Calculated properties

When KCN (potassium cyanide) [R3m] is calculated with AFQMC on the volume (against r²SCAN), the correction by AFQMC to the volume is -2.8 %.